Computed values

amorphous Ta2O5 surface bearing 4.7 OH groups per nm², reaction O-H* + SiMe2(NMe2)2 → O-SiMe2(NMe2)* + HNMe2 (SiMe2(NMe2)2 = bis(dimethylamino)dimethylsilane), 1.27 nm² cell
functional: optB88-vdW//r2SCAN+rVV10
remark: r2SCAN+rVV10 missed its lab check on barriers; a lower path may exist; one patch of a glass that a learned potential made; the saddle may be that of another motion; the slab has a lower form
energy barrier with respect to the adsorbed state: 0.41 eV
transition-state level, with the zero of energy at the separated reactants: -1.10 eV

Si0.5Ge0.5(001)-(2×1), clean surface, reaction BH3(g) → BH2* + H* (dissociative adsorption) at the two atoms of one dimer (bare Si and bare Si), 2.46 nm² cell
functional: r2SCAN+rVV10
remark: this method missed its lab check on barriers; one random arrangement of the alloy
activation energy with respect to the adsorbed reactant: 0.09 eV
ΔE‡ measured from the infinitely separated reactants: -2.07 eV
ΔE‡_rev: 0.02 eV

Si(111) with one H on each top Si atom, etch step Cl(g) → Cl (on the site's own Si), with none of the surface's bonds parted (the first reaction of Cl• near the Si-Si back bond of (*Si)3SiCl), 1.15 nm² cell
functional: rev-vdW-DF2//r2SCAN+rVV10
remark: r2SCAN+rVV10 missed its lab check on barriers; a barrierless path may exist; a structure isn't fully relaxed; another bond may react more easily; its electronic state is in doubt; semilocal DFT tends to lower or remove radicals' barriers; the etchant has already bound at the start; the saddle may be that of another motion
activation barrier relative to the initial state: 0.21 eV

α-cristobalite SiO2(101) (Si-H coverage 4.9 nm⁻²), reaction Si-H* + HfCl4 → Si-Cl* + HfHCl3, 1.63 nm² cell
functional: ωB97M-V//r2SCAN+rVV10
remark: r2SCAN+rVV10 missed its lab check on barriers
energy barrier with respect to the adsorbed state: 1.05 eV
transition-state level, with the zero of energy at the separated reactants: 0.61 eV

amorphous HfO2 with 6.7 OH per nm², reaction C6H6N* + H* → aniline at a full inhibitor layer of aniline (bound by aniline + OH* → C6H6N* + H2O; 4.2 per nm²), 1.19 nm² cell
functional: rev-vdW-DF2//r2SCAN+rVV10
remark: r2SCAN+rVV10 missed its lab check on layers' densities and losses; a higher saddle may lie on the way; an unconfirmed saddle; one patch of a glass that a learned potential made
barrier height: 0.63 eV

amorphous Al2O3 surface bearing 7.2 OH groups per nm², reaction O-H* + Mo(NtBu)2(NMe2)2 → O-Mo(NtBu)2(NMe2)* + HNMe2 (Mo(NtBu)2(NMe2)2 = bis(tert-butylimido)bis(dimethylamido)molybdenum) at a full inhibitor layer of butylphosphonic acid (bound by BuPO3H2 + OH* → PC4H10O3* + H2O; 5.4 per nm²), less one molecule per cell,, 1.11 nm² cell
functional: r2SCAN+rVV10
remark: not checked against measurements; crowded by its periodic images; from a constrained structure, not a true saddle; one patch of a glass that a learned potential made; the reference layer relaxed to a lower form; the slab has a lower form
energy barrier with respect to the adsorbed state: 8.42 eV

clean (0001) face of beta-Si3N4, etch step *Si + *NH2 + HCl(g) → *Si-Cl + NH3(g) (HCl turning NH2 into NH3; once the site has reacted with 2 HCl), 1.50 nm² cell
functional: rev-vdW-DF2//r2SCAN+rVV10
remark: not checked against measurements; the surface is metastable, as it has a lower form
reaction barrier measured from the adsorbed initial state: 0.53 eV
transition-state energy minus the sum of the isolated reactant energies: -0.13 eV
E(TS) − E(adsorbed products): 1.97 eV
effective activation energy Ea,eff (largest rise from any state to any subsequent state, desorption included): 1.92 eV

NiCl2(10-14) facet, ligand transfer Cl* + Zn(C2H5)2 → C2H5* + ZnCl(C2H5), which hands C2H5 to a top Ni atom (originally bonded to 5 Cl), 1.44 nm² cell
functional: rev-vdW-DF2//r2SCAN+rVV10
remark: r2SCAN+rVV10 missed its lab check on barriers; a lower path may exist; a spin crossing wasn't calculated; its electronic state is in doubt; the saddle may be that of another motion
reaction barrier with respect to the adsorbed reactant: 0.24 eV
relative energy of the transition state, with the separated reactants as zero: -0.51 eV
activation energy of the reverse reaction, measured from an intermediate: 0.57 eV
Ea,overall (largest rise from any state to a later one, incl. desorption): 0.80 eV

clean silicon (001) 2×1 surface with one antimony atom in the nearest like top-layer site not bonded to the site, reaction PH3(g) → PH2* + H* (dissociative adsorption) at the two atoms of one dimer (bare Si and bare Si), 2.36 nm² cell
functional: HSE06-D3(BJ)//r2SCAN+rVV10
remark: r2SCAN+rVV10 missed its lab check on barriers; the adsorbed state is at another site
activation energy with respect to the adsorbed reactant: 0.80 eV

unpassivated TiN(100) surface, reaction SiMe2(NMe2)2 → SiMe2(NMe2)* + NMe2* (dissociative adsorption), 1.16 nm² cell
functional: r2SCAN+rVV10
remark: this method missed its lab check on barriers; crowded by its periodic images; its electronic state is in doubt
activation energy with respect to the adsorbed reactant: 0.41 eV
ΔE‡_overall, largest rise from any state to a subsequent one: 0.41 eV